Calculations on Cd5HgS4Se2 (space group P3m1) with SevenNet-0 (machine-learned potential) yield a G_Hill of 13.79 GPa, a Young's modulus (Voigt–Reuss–Hill average) of 37.73 GPa, an elastic stiffness c11 of 67.05 GPa, an elastic stiffness c12 of 41.08 GPa, an elastic stiffness c13 of 34.49 GPa and an elastic stiffness c33 of 75.26 GPa.